{"compound": "WMoN2", "space_group": "P63/mmc", "system": "S substituting for N, 1 in 16", "method": "GGA-PBEsol", "density of states N(E) averaged over approximately EF ± 0.4 eV [states/eV per atom]": 0.441}
{"compound": "zirconium tin sulfide ZrSnS4", "space_group": "P2/m, no. 10", "method": "GGA-PBE", "density of states N(E) averaged over approximately EF ± 0.4 eV [states/eV per atom]": 0.121}
{"compound": "bismuth selenide Bi2Se", "space_group": "I4_1/amd, no. 141", "method": "r2SCAN meta-GGA", "density of states N(E) averaged over approximately EF ± 0.4 eV [states/eV per atom]": 0.279}
{"compound": "ordered Zr0.5Ti0.5N", "space_group": "C2/m, no. 12", "method": "GGA-PBE", "density of states N(E) averaged over approximately EF ± 0.4 eV [states/eV per atom]": 0.410}